Computed values

solid Sc(hfac)3, molecular crystal, space group P-3, 6 formula units per primitive cell, hypothetical packing copied from the Mo analogue by rev-vdW-DF2 -> mean Sc-O bond length 2.104 Å, intermolecular d_min(F···H) 2.40 Å, intermolecular d_min(F···C) 3.06 Å, closest intermolecular F···F contact 2.86 Å, intermolecular d_min(Sc···F) 3.92 Å